Simulation summary

crystal  symmetry  theory  ΔE_f [eV per atom]
ZrPtIn  P-62c  DFT-r2SCAN  -0.93